DFT results

The Li–Al complex (Li_{Zn}–Al_{Ga}) in IGZO (P2/m, no. 10) (cation-ordered structure, total magnetic moment 1 μB for q = 0 and 0 μB for q = -1) was studied in HISS (remark: the pair isn't bound at some charges; from an extrapolated curve; such barriers missed their lab check, and real ones can be far lower), where its Marcus-theory energy barrier to electron capture, initial charge 0 equals 0.52 eV, its ΔE_b for hole capture, q = -1 (classical, from potential energy curves along the configuration coordinate) equals 0.02 eV and its E_b (Marcus), hole capture, q = -1 equals 0.02 eV. Within HISS, a native Si interstitial (Siᵢ) in 3C-silicon carbide (spin-polarized, total moment 1 μB at charge state +3 and 2 μB at charge state +2) (remark: the spin is unsure; depends on the cell's size; such barriers missed their lab check, and real ones can be far lower) is found to have a Marcus-theory energy barrier to electron capture, initial charge +3 of 0.29 eV. As substituting for Al (As_{Al}) in w-aluminum nitride (spin-polarized, total moment 0 μB at charge state +2 and 1 μB at charge state +1) was studied in r²SCAN (remark: one charge is never the lowest (negative U); such barriers missed their lab check, and real ones can be far lower), where its Marcus-theory energy barrier to electron capture, initial charge +2 equals 0.10 eV, its ΔE_b for hole capture, q = +1 (classical, from potential energy curves along the configuration coordinate) equals 0.51 eV and its E_b (Marcus), hole capture, q = +1 equals 0.44 eV. Within HISS, the C–C complex (C_{Si}–C_{Si}) in β-silicon nitride (total spin moment of 1 μB in the -1 charge state and 0 μB in the -2 charge state, with a metastable structure in the -1 charge state) (remark: one charge is never the lowest (negative U); such barriers missed their lab check, and real ones can be far lower) is found to have an E_b (Marcus), hole capture, q = -2 of 0.25 eV. B at an interstitial site (Bᵢ) in carbon (Fd3̄m, no. 227) (total spin moment of 0 μB in the +1 charge state and 1 μB in the 0 charge state, with a metastable structure in the +1 charge state) was studied in DD-r2SCAN (remark: such barriers missed their lab check, and real ones can be far lower), where its E_b (Marcus), hole capture, q = 0 equals 2.19 eV. Within DD-r2SCAN, Y on In's site in bixbyite In2O3 (Ia-3) (on the In site with 6 O neighbours at a mean 2.19 Å, net spin 1 μB at charge +1 and 0 μB at charge 0) (remark: from an extrapolated curve; such barriers missed their lab check, and real ones can be far lower) is found to have a Marcus-theory energy barrier to electron capture, initial charge +1 of 0.61 eV. W substituting for Ti (W_{Ti}) in rutile titanium dioxide (P4₂/mnm, no. 136) (spin-polarized, total moment 0 μB at charge state +2 and 1 μB at charge state +1) was studied in HSE06 (remark: depends on the cell's size; the host also self-traps holes; from an extrapolated curve; such barriers missed their lab check, and real ones can be far lower), where its E_b (Marcus), hole capture, q = +1 equals 1.06 eV. Within HSE06, Ag substituting for Ti (Ag_{Ti}) in antiferrodistortive strontium titanate (spin-polarized, total moment 2 μB at charge state -1 and 1 μB at charge state -2) (remark: the carrier changes its orbital on the way; depends on the cell's size; may include a distortion of the host itself; such barriers missed their lab check, and real ones can be far lower) is found to have a Marcus-theory energy barrier to electron capture, initial charge -1 of 0.16 eV, a ΔE_b for hole capture, q = -2 (classical, from potential energy curves along the configuration coordinate) of 0.08 eV and an E_b (Marcus), hole capture, q = -2 of 0.06 eV. The N–N complex (N_{O}–N_{O}) in monoclinic hafnium oxide (on O bonded to 3 Hf at 2.08 Å on average and O bonded to 3 Hf at 2.08 Å on average, magnetization 1 μB per cell at charge +1 and 0 μB per cell at charge 0) was studied in r²SCAN (remark: it has rearranged away from the named sites; one charge is never the lowest (negative U); the host also self-traps holes; such barriers missed their lab check, and real ones can be far lower), where its E_b (Marcus), hole capture, q = 0 equals 0.15 eV. Zr on Si's site next to a vacancy of O in α-quartz SiO2 (P3221) (net spin 0 μB at charge +2 and 1 μB at charge +1, in a metastable form at charge +1) was studied in HSE06 (remark: it has rearranged away from the named sites; one charge is never the lowest (negative U); an unsure charge correction; other motions may carry the capture; one vibration describes it poorly; such barriers missed their lab check, and real ones can be far lower), where its Marcus-theory energy barrier to electron capture, initial charge +2 equals 0.44 eV. Within HISS, the vacancy–O complex (V_{Ga}–O_{N}) in wurtzite gallium nitride (P6₃mc, no. 186) (spin-polarized, total moment 1 μB at charge state +1 and 2 μB at charge state 0) (remark: the spin is unsure; may be a broken-symmetry spin state; the carrier's state changes on the way, so the curve is extrapolated; such barriers missed their lab check, and real ones can be far lower) is found to have a Marcus-theory energy barrier to electron capture, initial charge +1 of 1.35 eV. The vacancy–O complex (V_{As}–O_{As}) in cubic gallium arsenide (total spin moment of 1 μB in the +1 charge state and 0 μB in the 0 charge state, with a metastable structure in the +1 charge state) was studied in DD-r2SCAN (remark: one charge is never the lowest (negative U); other motions may carry the capture; one vibration describes it poorly; from an extrapolated curve; such barriers missed their lab check, and real ones can be far lower), where its Marcus-theory energy barrier to electron capture, initial charge +1 equals 0.20 eV. The vacancy–Ag complex (V_{Zn}–Ag_{Zn}) in wurtzite zinc oxide (P6₃mc, no. 186) (spin-polarized, total moment 1 μB at charge state 0 and 0 μB at charge state -1) was studied in r²SCAN (remark: depends on the cell's size; such barriers missed their lab check, and real ones can be far lower), where its Marcus-theory energy barrier to electron capture, initial charge 0 equals 0.84 eV, its ΔE_b for hole capture, q = -1 (classical, from potential energy curves along the configuration coordinate) equals 0.01 eV and its E_b (Marcus), hole capture, q = -1 equals 0.01 eV. The N–Ge complex (Nᵢ–Ge_{Si}) in silicon-I (total spin moment of 1 μB in the 0 charge state and 0 μB in the -1 charge state, with a metastable structure in the 0 charge state) was studied in DD-r2SCAN (remark: such barriers missed their lab check, and real ones can be far lower), where its Marcus-theory energy barrier to electron capture, initial charge 0 equals 0.84 eV. Within r²SCAN, Au substituting for Hf (Au_{Hf}) in HZO (Pc, no. 7) (spin-polarized, total moment 0 μB at charge state -3 and 1 μB at charge state -4) (remark: it has rearranged away from the named sites; one charge is never the lowest (negative U); the host also self-traps holes; from an extrapolated curve; such barriers missed their lab check, and real ones can be far lower) is found to have an E_b (Marcus), hole capture, q = -4 of 1.29 eV. Within DD-r2SCAN, Be substituting for Al (Be_{Al}) in sapphire (alumina) (spin-polarized, total moment 2 μB at charge state +1 and 1 μB at charge state 0) (remark: such barriers missed their lab check, and real ones can be far lower) is found to have an E_b (Marcus), hole capture, q = 0 of 0.02 eV. Within r²SCAN, the H–C complex (Hᵢ–C_{O}) in monoclinic gallium oxide (O site with 3 Ga ligands, mean bond length 1.91 Å, net spin moment 0 μB when the charge is +1 and 1 μB when it is 0, metastable geometry at charge +1) (remark: a lower electronic state was found; one charge is never the lowest (negative U); one vibration describes it poorly; the host also self-traps holes; from an extrapolated curve; such barriers missed their lab check, and real ones can be far lower) is found to have an E_b (Marcus), hole capture, q = 0 of 0.12 eV. Cu substituting for Hf (Cu_{Hf}) in hafnium silicate (I4₁/amd, no. 141) (spin-polarized, total moment 3 μB at charge state 0 and 2 μB at charge state -1) was studied in HSE06 (remark: the same atoms are lower as another defect; the spin is unsure; such barriers missed their lab check, and real ones can be far lower), where its E_b (Marcus), hole capture, q = -1 equals 0.00 eV. Within DD-r2SCAN, Os on Mg's site in MgO (Fm-3m) (net spin 2 μB at charge +2 and 1 μB at charge +1) (remark: the carrier changes its orbital on the way; such barriers missed their lab check, and real ones can be far lower) is found to have an E_b (Marcus), hole capture, q = +1 of 1.05 eV. Within DD-r2SCAN, H at an interstitial site (Hᵢ) in zinc telluride (F4̄3m, no. 216) (spin-polarized, total moment 1 μB at charge state 0 and 0 μB at charge state -1) (remark: one charge is never the lowest (negative U); one vibration describes it poorly; from an extrapolated curve; such barriers missed their lab check, and real ones can be far lower) is found to have a Marcus-theory energy barrier to electron capture, initial charge 0 of 0.02 eV, a ΔE_b for hole capture, q = -1 (classical, from potential energy curves along the configuration coordinate) of 0.07 eV and an E_b (Marcus), hole capture, q = -1 of 0.07 eV. The vacancy–P complex (V_{Ge}–P_{Si}) in zinc-blende SiGe (F4̄3m, no. 216) (alloy with ordered site occupancy, spin-only moment 1 μ_B at charge state 0, 0 μ_B at charge state -1) was studied in DD-r2SCAN (remark: the same atoms are lower as another defect; a lower electronic state was found; such barriers missed their lab check, and real ones can be far lower), where its E_b (Marcus), hole capture, q = -1 equals 0.01 eV. Within HSE06, Co substituting for Y (Co_{Y}) in cubic yttrium oxide (Y site with 6 O ligands, mean bond length 2.28 Å, net spin moment 6 μB when the charge is +2 and 5 μB when it is +1, metastable geometry at charge +1) (remark: the same atoms are lower as another defect; the spin is unsure; a lower electronic state was found; the carrier changes its orbital on the way; the host also self-traps holes; such barriers missed their lab check, and real ones can be far lower) is found to have an E_b (Marcus), hole capture, q = +1 of 0.05 eV.